orthorhombic NiCoTi2Ge2 (No. 26); r²SCAN; density: 7.280 g/cm³; mean distance to the nearest neighbour: 2.433 Å; lattice constant a: 3.731 Å; lattice constant b: 7.037 Å; lattice constant c: 6.231 Å; mean distance from the Ni site to its 12 nearest neighbours: 2.658 Å
rhombohedral TaNi2LaO6 (No. 146); HSE06; density: 7.473 g/cm³; mean distance to the nearest neighbour: 2.021 Å; lattice constant a: 5.352 Å; lattice constant c: 14.33 Å; mean distance from the La site to its 6 nearest neighbours: 2.456 Å